Calculated properties

- N<sub>3</sub>Ta<sub>2</sub>V (P-6, No. 174): PET-MAD-S 1.6 (machine-learned potential) C<sub>44</sub> 163.8 GPa, Poisson's ratio (Voigt–Reuss–Hill average) 0.254
- WMoSe4 (P-6m2), Re substituting for Mo, 1 in 4: PBE+rVV10L+U (remark: doubtful) total magnetic moment per cell 0.139 μ_B, highest spin magnetic moment among all atomic sites 0.050 μ_B